{"compound": "SiH₂I₂ adsorbed on the PF₃-precovered Si-terminated CoSi₂(111) surface (1.8 PF₃/nm²)", "system": "A = 1.12 nm²", "method": "r2SCAN+rVV10//rev-vdW-DF2", "remark": "the same calculation in rev-vdW-DF2 missed its lab check on clean surfaces", "adsorption energy (negative if bound) [eV]": -0.65, "change in adsorption energy from the clean surface (positive if weaker) [eV]": -0.12}
{"compound": "gaseous IrCp(CO)(PMe3)", "system": "name: carbonyl(cyclopentadienyl)(trimethylphosphine)iridium", "method": "binary-encounter-Bethe (BEB) theory on G0W0 levels//ωB97X-D3(BJ)", "remark": "not checked against measurements", "electron-impact ionization rate coefficient (Maxwellian electrons, kT = 2 eV) [m³/s]": 2.6e-15, "electron-impact ionization rate coefficient (Maxwellian electrons, kT = 3 eV) [m³/s]": 1.4e-14, "electron-impact ionization rate coefficient (Maxwellian electrons, kT = 5 eV) [m³/s]": 6.7e-14, "electron-impact ionization rate coefficient (Maxwellian electrons, kT = 10 eV) [m³/s]": 2.9e-13}
{"compound": "excess chlorine atom in a-W₄N", "system": "averaged over structural models, ZPE neglected", "method": "RPBE on rescaled r2SCAN geometries", "remark": "not checked against measurements; an unconverged hop may be higher; for H in metallic glasses such barriers are mostly above the measured ones; a learned potential made the glass", "activation energy of permeation (per atom, from Cl2 gas) [eV]": 4.20}
{"compound": "aniline adsorbed on hydroxylated monoclinic ZrO2(001), with 7.5 bridging OH per nm²", "system": "undissociated, 0.93 molecules/nm²", "method": "ωB97M-V//r2SCAN+rVV10", "remark": "not checked against measurements", "adsorption energy (negative if bound) [eV]": -1.27}
{"compound": "amorphous SiO2 with 2.1 OSiMe3 and 2.1 OH per nm²", "system": "etch step (*O)3Si(OSi(CH3)3) + HF(g) + H2O(g) → (*O)3SiF + H2O(g) + Si(CH3)3(OH)(g) (HF replacing OSi(CH3)3, with H2O as the proton's relay), at the Si that starts bonded to O at 1.59, O at 1.61, O at 1.65 and O at 1.65 Å, whose 1.59 Å bond breaks, 1.45 nm² cell", "method": "r2SCAN+rVV10", "remark": "one patch of a glass that a learned potential made; one site of one small amorphous model", "highest occupied level of the slab (before the step, relative to vacuum) [eV]": -7.00, "lowest unoccupied level of the slab (before the step, relative to vacuum) [eV]": -1.40}
{"compound": "CdMg₃Te₄", "space_group": "P4̄3m", "system": "substitutional germanium on the cadmium site (Ge_Cd), atomically ordered alloy", "method": "hybrid DFT (HSE06)", "zero phonon line (electron capture at charge +1) [eV]": 1.71, "relaxation energy (electron capture at charge +1) [eV]": 0.37, "mean phonon energy (electron capture at charge +1) [meV]": 22, "lower bound on the Huang Rhys factor (electron capture at charge +1)": 17.1, "classical barrier to nonradiative capture (electron capture at charge +1) [eV]": 1.19, "emission peak if radiative (electron capture at charge +1) [eV]": 1.34}
{"compound": "hydroxylated β-Ga2O3(010), with 5.8 terminal OH and 5.8 bridging OH per nm²", "system": "O atom (in HO2; bonded to O, and to Ga of the surface; accepting an H bond from O) of the adsorbed product of the step OH* + H2O2 → OOH* + H2O, coverage 0.73 per nm²", "method": "PBEsol ΔSCF on r2SCAN+rVV10 geometries", "remark": "its lab check passed, but had no case like this; the product may have lower forms; less sure, as electrons probably drifted into a level that the hole pulls down", "core-level O 1s binding energy (from the vacuum level of the adsorbate-free surface, calibrated to one measured line) [eV]": 537.39, "core-level O 1s binding-energy shift (relative to the substrate's own line) [eV]": 1.62}
{"compound": "Se substituted for the threefold N of a dangling bond backed by two Ga and one Al, near the interface of Si₃N₄ with the polar faces of Al₀.₂₅Ga₀.₇₅N", "system": "N-face Al₀.₂₅Ga₀.₇₅N(0001̄)/Si₃N₄, interface no. 2, 1.1 Å on the Al₀.₂₅Ga₀.₇₅N side", "method": "TASK", "remark": "one site in one model; a metastable level in HSE06; the carrier is trapped on other atoms nearby; the same calculation in HSE06 missed its lab check", "transition level above valence band of Al0.25Ga0.75N (-1/-2) [eV]": 3.59}
{"compound": "SiHCl₂_ad on the Si termination of tetragonal MoSi₂(112) already bearing F adatoms at an areal density of 14.5 nm⁻²", "system": "A = 1.24 nm²", "method": "optB88-vdW//rev-vdW-DF2", "remark": "the same calculation in rev-vdW-DF2 missed its lab check on clean surfaces; the surface itself rearranges; the layer rearranges into a higher form than its reference, and a lower one may exist; an adsorbed state may be short-lived; the layer has a lower arrangement that the search missed; may include a further rebuilding of the surface", "formation energy (against HCl(g), SiH4(g) and H2(g)) [eV]": -1.54, "change in adsorption energy from the clean surface (positive if weaker) [eV]": 1.19}
{"compound": "alpha-Al₂O₃", "system": "substitutional vanadium on the aluminum site, charge 0, spin 1, about C3 symmetry, nucleus: Al with 6 O at 1.84 to 1.98 Å, 3.24 Å from the atom with the most spin, mean of 3 alike", "method": "r2SCAN on HSE06 geometries", "remark": "the isotropic part lacks core polarization", "isotropic ²⁷Al hyperfine coupling a [MHz]": 5.77, "axial ²⁷Al hyperfine coupling b (A∥ = a + 2b) [MHz]": 0.75}
{"compound": "amorphous In-Ga mixed oxide with a molar In-to-Ga ratio of 2:1", "system": "O atom (bonded to 3 In and 1 Ga; 2.76 Å from the defect) at an O vacancy holding two H (charge +2; as one H on metal and a hydroxyl; the missing O was bonded to 1 In and 2 Ga; nearest metals Ga at 2.0 Å, Ga at 2.1 Å, In at 2.4 Å, In at 3.0 Å and Ga at 3.7 Å)", "method": "DFT (r2SCAN)", "remark": "such values missed their lab check; a learned potential made the glass", "quadrupole coupling C_Q of ¹⁷O [MHz]": -2.89, "field-gradient asymmetry η": 0.51}
{"compound": "4H-SiC", "space_group": "P6₃mc", "system": "complex of substitutional vanadium on the silicon site and a silicon vacancy, 4H polytype, charge -2, spin 1/2, on the hexagonal site of Si and the quasi-cubic site of Si, about C1 symmetry, nucleus: C with 3 Si at 1.82 to 1.83 Å, with the most spin", "method": "hybrid DFT (HSE06)", "remark": "the ground state is unsure", "principal ¹³C hyperfine value (smallest in size) [MHz]": 65.6, "principal ¹³C hyperfine value (middle in size) [MHz]": 65.9, "principal ¹³C hyperfine value (largest in size) [MHz]": 229, "core-polarization part of the isotropic ¹³C hyperfine coupling [MHz]": -62.3}
{"compound": "bare Mo(110) surface", "system": "band of the O-C stretch of CH3 bonded to O (one mode per cell) at the reacting site before the step OMe* + H* → MeOH (earlier: MeOH dissociates at a bond to H), simulation cell of 1.1 nm²", "method": "r2SCAN+rVV10", "mean length of the stretching bonds [Å]": 1.437, "Cartesian force constant between the bond's two atoms (along the bond) [eV/Å²]": 17.6}
{"compound": "amorphous HfOF2", "system": "reaction HfH* + F* + H2(g) → HfH2* + HF(g) at a top Hf atom (originally bonded to 6 F), 1.39 nm² cell", "method": "r2SCAN+rVV10", "remark": "not checked against measurements; one site of one small amorphous model", "reaction energy of the ligand's uptake [eV]": 2.11}
{"compound": "single W adatom on the Ta(110) surface whose outermost layer is one-quarter Cu", "method": "transition-state theory on r2SCAN+rVV10", "remark": "not checked against measurements; the added element's arrangement is assumed; the prefactor is assumed, and may be tenfold off", "rate per path of exchange with a surface atom (25 °C) [s⁻¹]": 390000, "rate per path of exchange with a surface atom (100 °C) [s⁻¹]": 9.7e+06, "rate per path of exchange with a surface atom (250 °C) [s⁻¹]": 3.8e+08, "rate per path of exchange with a surface atom (400 °C) [s⁻¹]": 2.9e+09}
{"compound": "excess argon atom in a-MoN", "system": "averaged over structural models, ZPE neglected", "method": "PBEsol on rescaled r2SCAN geometries", "remark": "not checked against measurements; the glass itself settled at a site, which makes this unsure; a saddle's energy may be too low, if the glass itself settled; a most stable site has a host atom moved to another place, and a lower one may have been missed; leaves out a cell with no converged saddle; for H in metallic glasses such barriers are mostly above the measured ones; a learned potential made the glass", "activation energy of diffusion [eV]": 4.87}
{"compound": "HCl-covered Si(100), 5.1 molecules/nm² adsorbed on the clean p(2×2) buckled-dimer reconstruction", "system": "removal of one surface atom as SiCl2(g), cell area 1.18 nm²", "method": "r2SCAN+rVV10", "remark": "not checked against measurements; a rebuilt layer, which a real surface needn't reach; an upper bound", "removal energy (at the easiest site found, with any ligands taken from the surface) [eV]": 2.17}
{"compound": "interstitial H near the interface of Al2O3 on In0.5Ga0.5As(110)", "system": "0.1 Å into the amorphous Al2O3 from interface 2, the lower (110) face of In0.5Ga0.5As against Al2O3, bonded to 1 As at charge +1, bonded to 1 As at charge -1", "method": "TASK", "remark": "one site in one model; not converged with the cell's size; the same calculation in HSE06 missed its lab check", "transition level above valence band of In0.5Ga0.5As (+1/-1) [eV]": 0.54}
{"compound": "amorphous In-Zn mixed oxide with a molar In-to-Zn ratio of 1:5", "system": "In atom (bonded to 6 O; 3.84 Å from the defect) at an O vacancy holding two H (charge 0; as two H on metals; the missing O was bonded to 2 In and 2 Zn; nearest metals Zn at 2.1 Å, Zn at 2.1 Å, In at 2.2 Å, In at 2.8 Å and Zn at 3.2 Å)", "method": "HSE06 on r2SCAN geometries", "remark": "such values missed their lab check, which had only other elements; a learned potential made the glass", "quadrupole coupling C_Q of ¹¹⁵In [MHz]": -360}
{"compound": "CdTe", "system": "chlorine interstitial (Clᵢ)", "method": "DD-RSH-CAM", "remark": "a lower state may be missing; this method missed its lab check", "highest stable charge [e]": 1, "lowest stable charge [e]": -1}
{"compound": "the reaction Al(N(CH3)2)(EtCp)* → Al(EtCp)* + N(CH3)2* on Al-terminated NiAl(100)", "method": "rev-vdW-DF2", "remark": "this method puts whole depositions too far uphill; an adsorbate's ring lies on the surface, and has nearly left its metal", "reaction energy (each species adsorbed separately) [eV]": 0.15}
{"compound": "aqueous cleavage of the B-O bond of [BF3-OSiH3]⁻ (a cluster model of borosilicate glass) by acid hydrolysis with H3O⁺", "system": "3 extra explicit H2O, [etchant] = 1 M, direct route, no adduct", "method": "ωB97M-V/C-PCM//B3LYP-D4", "remark": "this method missed its lab check", "Gibbs energy of the reactant complex relative to the separated reactants (25 °C) [kJ/mol]": 15.0, "Gibbs energy of the transition state relative to the separated reactants (B-O forms, B-O breaks and H transfer, 25 °C) [kJ/mol]": 86.1, "Gibbs energy of the product complex relative to the separated reactants (25 °C) [kJ/mol]": 17.3}
{"compound": "vacuum-separated Hf₀.₅Zr₀.₅O₂ (100) slab containing 6 cation planes and constructed from the non-centrosymmetric orthorhombic structure (space group Pca2_1)", "system": "polar along c, Hf and Zr alternating plane by plane, 1×2 supercell, clean, 2 Lu replacing Hf and 1 missing O per 51 Å² cell, dopants placed in the subsurface cation layer of the face that had the lower vacuum level prior to doping", "method": "LDA on r2SCAN+rVV10 geometries", "remark": "not checked against measurements; the doped film is only metastable", "solution energy (taking up bixbyite Lu2O3 and giving off monoclinic HfO2) [eV per Lu]": 0.283, "change on doping in the vacuum-level step (face with the higher vacuum level before doping minus face with the lower vacuum level before doping) [eV]": -0.48}
{"compound": "AlTiN₂", "space_group": "I4₁/amd", "system": "bound B–vacancy pair, with the vacancy on the N site,, B adjacent to 3 Ti and 3 Al", "method": "DFT (r2SCAN)", "vibrational energy ħω of B in the fixed host (lowest of three modes) [meV]": 90, "vibrational energy ħω of B in the fixed host (middle of three modes) [meV]": 93, "vibrational energy ħω of B in the fixed host (highest of three modes) [meV]": 97}